Calculated properties

## wurtzite Al0.67Sc0.33N(0001) film sandwiched between two Pt(111) electrodes under short-circuit boundary conditions, 8 cation planes, zigzag-chain alloy, strained fcc platinum electrodes, atomically sharp interfaces, single domain, Nb interlayer substituting the first metal plane of the top electrode, polarization pointing toward the top electrode
PBEsol on r2SCAN+rVV10 geometries results
remark: not checked against measurements; an electrode reconstructed
shift of the top interface's electron barrier from the unmodified interface's: -0.50 eV

## zero-bias junction of w-Al0.67Sc0.33N(0001) with Ti-terminated TiN(111) on both sides, 8 cation planes thick, ordered alloy with zigzag chains of the rarer cation, rock-salt TiN strained to fit the film, single domain, with Al in place of the metal of the electrode's first plane at its top interface, polarized away from the top interface
TASK on r2SCAN+rVV10 geometries results
remark: not checked against measurements; the electrode is strained by up to 5.6%; an interface reacted
shift of the top interface's electron barrier from the unmodified interface's: -0.08 eV

## orthorhombic (Pca2_1) Hf0.5Zr0.5O2(111) ferroelectric capacitor with Ru(0001) electrodes at zero bias, 6 cation layers thick, ordered cation sublattice, hcp Ru matched to the film's in-plane cell, single-domain model with abrupt interfaces, polarization taken relative to cubic fluorite, Pt-substituted first electrode plane at the top interface, polarization pointing away from that interface
r2SCAN+rVV10 results
remark: not checked against measurements
shift of the top interface's electron barrier from the unmodified interface's: 0.52 eV